Formula & Case & Theory & Remark & Result \\
\hline
freestanding (100)-oriented tetragonal ZrO2 (P42/nmc) thin film with a thickness of 8 cation layers & top and bottom surfaces each with 1 O swapped for as many NH per 37 Å², Miller indices of the 3.6 × 3.6 × 5.2 Å cell & r²SCAN on r²SCAN+rVV10 geometries & not checked against measurements; it may have no barrier to the lower form; rough, as the bare film leaves this phase; only metastable & surface functionalization energy per O replaced by NH (from the bare film, reactant NH3, byproduct H2O, negative if downhill) 1.665 eV \\
a free-standing (001) film of 6 cation layers cut from polar orthorhombic (Pca21) Hf0.5Zr0.5O2 & polar axis c, Hf and Zr in alternate planes, with 3 H2O taken up on each face and 1 × (H⁺ taken off on the positive face and H⁺ added on the negative face) per 26 Å² cell & one-shot HSE06 on r²SCAN+rVV10 orbitals and geometries & not checked against measurements; rough, as the bare film leaves this phase & change in total energy per cell when the adsorbate-free film takes up H2O (negative if stabilizing) -5.916 eV \\
a free-standing (100) film of 2 cation layers cut from polar orthorhombic (Pca21) HfO2 & polar axis c, with 2 × (O replaced by 2 F) on each face per 25 Å² cell & one-shot HSE06 on r²SCAN+rVV10 orbitals and geometries & not checked against measurements; rough, as the bare film leaves this phase & surface reaction energy for HF on the bare film, per O swapped for 2 F with H2O eliminated (negative if downhill) -1.874 eV \\
a free-standing (0001) film of 6 cation layers cut from wurtzite (P63mc) ZnO & 2×2 cell, with 2 × (NH2⁻ added on the positive face and H⁺ added on the negative face) per 36 Å² cell & r²SCAN on r²SCAN+rVV10 geometries & not checked against measurements; rough, as the bare film leaves this phase & reaction energy relative to the bare film per pair of charges added to the surfaces, with uptake of NH3 (negative if favorable) -2.437 eV \\